First-principles data

* Be2 Ca1 Ge2 (space group P4/nmm), neutral Ca-on-Ge antisite defect (CaGe) (5-fold site), 30-atom supercell, elemental reference states: GGA-PBE E_f 3.0 eV
* zinc-blende GaP (space group F-43m), neutral Ga vacancy, 32-atom cell, Ga-rich: GGA-PBEsol E_f 4.4 eV
* Al1 Ga5 N3 P3 (space group P3m1), neutral vacancy on the Ga sublattice (VGa) (site 5 of 5), 48-atom supercell, elemental reference states: PBE+D3(BJ) (remark: doubtful: it includes the strain energy of another functional's geometry) E_f 4.6 eV
* Sc1 Sn3 (space group P63/mmc), neutral Sc-on-Sn antisite defect (ScSn), supercell of 24 atoms, under scandium-rich conditions: MACE-MPA-0 (machine-learned potential) E_f -1.6 eV
* In5GaP6 (space group P3m1), neutral In interstitial, 36-atom cell, from the pure elements: r²SCAN (remark: doubtful: it includes the strain energy of another functional's geometry) E_f 3.3 eV
* Cd3Zn2S5 (space group Cm), neutral H interstitial, 30-atom cell, from the pure elements: GGA-PBE E_f 2.0 eV
* Al1 Ga5 P3 Sb3 (space group P3m1), neutral Sb-on-P antisite defect (SbP) (site 3 of 3), 36-atom supercell, elemental reference states: GGA-PBE (remark: doubtful) E_f 0.4 eV
* Cd2SSe (space group P3m1), neutral S-on-Se antisite, 36-atom cell, from the pure elements: r2SCAN+rVV10 (remark: doubtful: it includes the strain energy of another functional's geometry) E_f -0.3 eV
* MgCdSe2 (space group R3m), neutral Se-on-Mg antisite, 28-atom cell, from the pure elements: LDA (remark: doubtful: it includes the strain energy of another functional's geometry) E_f 3.9 eV
* Mg3ZnO4 (space group R-3m), neutral Mg vacancy (site 1 of 2), 32-atom cell, from the pure elements: WC (remark: doubtful: it includes the strain energy of another functional's geometry) E_f 8.2 eV
* brucite-type H2CdO2, neutral vacancy on the O sublattice (VO), biaxial ε_∥ = +1%, (0001) plane in the ordered lattice's basis, cell size 45 atoms, μ_i at pure-element values: LDA (remark: doubtful: it includes the strain energy of another functional's geometry) E_f 3.8 eV
* C6 Si5 Sn1 (space group P3m1), neutral Sn-on-Si antisite defect (SnSi) (site 4 of 5), 48-atom supercell, elemental reference states: GGA-PBE E_f 2.6 eV
* CdZn3O4 (space group P3m1), neutral Zn interstitial, 32-atom cell, from the pure elements: MACE-MPA-0+D3(BJ) (machine-learned potential) E_f 1.8 eV
* Nb2CSn MAX phase, neutral Nb-on-Sn antisite defect (NbSn), 32-atom supercell, elemental reference states: PET-OMat-S (machine-learned potential) E_f 0.8 eV
* C15 TaV2 (space group Fd-3m), neutral H interstitial, 24-atom cell, V-rich: r²SCAN E_f -0.8 eV
* Ge2 N8 Si3 Sn1 (space group Pm), neutral vacancy on the N sublattice (VN) (site 1 of 8), 28-atom supercell, elemental reference states: GGA-PBEsol E_f 3.6 eV